{"compound": "MnN2Ti4", "space_group": "I4/mmm", "method": "r2SCAN meta-GGA", "density [g/cm³]": 5.57, "energy above competing phases [meV/atom]": 8, "cohesive energy [eV/atom]": 5.75, "states at Fermi level [per eV per atom]": 0.35}
{"compound": "cobaltite (AsCoS)", "method": "r2SCAN meta-GGA", "bulk modulus [GPa]": 143}